Computed values

Crystal & System & Method & Remark & log10 of an upper bound on the high-pressure rate constant in s⁻¹ at 200 °C & log10 of an upper bound on the high-pressure rate constant in s⁻¹ at 300 °C & log10 of an upper bound on the high-pressure rate constant in s⁻¹ at 400 °C \\
\hline
gas-phase reaction Cu(allyl) → Cu + allyl & - & a collision-limit estimate on r²SCAN-D4//PBE0-D3(BJ) & not checked against measurements & -4.0 & -0.5 & 1.9 \\
gas-phase reaction MgHCl → MgCl + H & - & a collision-limit estimate on r²SCAN-D4//PBE0-D3(BJ) & not checked against measurements & -14.3 & -9.0 & -5.3 \\
gas-phase reaction SiCl3(OiPr) → SiCl3 + OiPr & - & a collision-limit estimate on PBE0-D3(BJ) & not checked against measurements & -31.9 & -22.8 & -16.4 \\
gas-phase reaction SiH3(NSi2H6) → SiH3 + NSi2H6 & NSi2H6: disilylamido & a collision-limit estimate on PBE0-D3(BJ) & not checked against measurements & -28.7 & -20.4 & -14.5 \\